Computed values

FeCo2B (space group Pnma), +1.2% biaxial strain in the (010) plane by r²SCAN => largest Fe–ligand distance in the first coordination shell 2.171 angstrom, strain perpendicular to the (010) plane -1.060 %
orthorhombic FeSi$_{2}$, (010) biaxial strain, ε = -2% by HSE06 => largest Fe–ligand distance in the first coordination shell 2.396 angstrom, strain perpendicular to the (010) plane 1.079 %
Fe3 Mn1 Ni3 Pt1 (space group Imm2, orthorhombic), (001) biaxial strain, ε = +1% by r²SCAN => largest Fe–ligand distance in the first coordination shell 2.655 angstrom, strain perpendicular to the (001) plane -1.099 %
Fe3 Ni1 (space group Immm, orthorhombic), at a pressure of 4 GPa by GGA-PBEsol => largest Fe–ligand distance in the first coordination shell 2.868 angstrom, relative volume variation -1.944 %
Fe5 Pd1 Pt4 (space group Pmmm, orthorhombic), at a pressure of 8 GPa by GGA-PBEsol => largest Fe–ligand distance in the first coordination shell 2.663 angstrom, relative volume variation -3.178 %
Co4 Fe3 Ni5 (space group Pmm2, orthorhombic), (001) biaxial strain, ε = +1% by GGA-PBEsol => largest Fe–ligand distance in the first coordination shell 2.489 angstrom, strain perpendicular to the (001) plane -1.189 %
Fe2Pd3Ni3 (space group Pmmm) by GGA-PBEsol => largest Fe–ligand distance in the first coordination shell 2.665 angstrom
Fe1 Nb2 S6 (space group Cm, monoclinic), under uniaxial strain of +1.6% in the [010] direction by HSE06+D3 => largest Fe–ligand distance in the first coordination shell 2.311 angstrom, mean transverse strain ε$_{trans}$ -0.404 %
C1 Fe1 Y2 (space group Immm, orthorhombic), (001) biaxial strain, ε = +0.5% by GGA-PBEsol => largest Fe–ligand distance in the first coordination shell 1.825 angstrom, strain perpendicular to the (001) plane -0.554 %
Co2 Fe6 Ni1 Pt3 (space group Amm2, orthorhombic), (100) biaxial strain, ε = +1.5% by GGA-PBEsol => largest Fe–ligand distance in the first coordination shell 2.909 angstrom, strain perpendicular to the (100) plane -2.010 %
Fe3PtPd2Ni2 (space group Amm2), +1% biaxial strain in the (010) plane by GGA-PBEsol => largest Fe–ligand distance in the first coordination shell 2.789 angstrom
FePtNi14 (space group Amm2), -1.5% biaxial strain in the (100) plane by GGA-PBEsol => largest Fe–ligand distance in the first coordination shell 2.511 angstrom, strain perpendicular to the (100) plane 0.986 %
Co3 Fe1 Mn1 Ni2 Pt1 (space group P2/m, monoclinic), (001) biaxial strain, ε = +2.4% by GGA-PBEsol => largest Fe–ligand distance in the first coordination shell 2.593 angstrom, strain perpendicular to the (001) plane -1.463 %
Fe5 Ge2 (space group Ibam, orthorhombic) by GGA-PBEsol => largest Fe–ligand distance in the first coordination shell 2.852 angstrom
Al1 Fe3 In1 Si3 (space group P$\bar{1}$, triclinic), (001) biaxial strain, ε = -1% by HSE06 => largest Fe–ligand distance in the first coordination shell 2.862 angstrom, strain perpendicular to the (001) plane 0.617 %
FeTi2Si2 (space group C2/m), -2% biaxial strain in the (001) plane by r²SCAN => largest Fe–ligand distance in the first coordination shell 2.307 angstrom, strain perpendicular to the (001) plane 1.140 %
Co6 Fe1 Hf2 (space group C2/m, monoclinic), (010) biaxial strain, ε = +1% by GGA-PBEsol => largest Fe–ligand distance in the first coordination shell 2.459 angstrom, strain perpendicular to the (010) plane -0.938 %
Fe1 La2 Mg1 O6 (space group C2/m, monoclinic), at a pressure of 4 GPa by r²SCAN (remark: doubtful: the cells may be in different spin or electronic states, so their differences needn't come from the stated change) => largest Fe–ligand distance in the first coordination shell 1.894 angstrom, relative volume variation -2.002 %
Ba3 Cu1 Fe2 O8 (space group Pmmm, orthorhombic) by r²SCAN => largest Fe–ligand distance in the first coordination shell 1.992 angstrom
C$_{14}$H$_{8}$Fe$_{2}$N$_{6}$O$_{4}$S$_{4}$ (space group P$\bar{1}$, triclinic) by HSE06+D3 => largest Fe–ligand distance in the first coordination shell 1.763 angstrom
Ce2 Fe1 Ge4 (space group Amm2, orthorhombic), under uniaxial strain of -1% in the [100] direction by GGA-PBEsol => largest Fe–ligand distance in the first coordination shell 2.349 angstrom, mean transverse strain ε$_{trans}$ 0.253 %
Co4 Fe4 Ni1 Pt1 (space group Amm2, orthorhombic) by GGA-PBEsol => largest Fe–ligand distance in the first coordination shell 2.574 angstrom
C$_{20}$H$_{16}$Br$_{4}$FeS$_{8}$Se$_{8}$ (space group P$\bar{1}$, triclinic) by r²SCAN+D3(BJ) => largest Fe–ligand distance in the first coordination shell 2.378 angstrom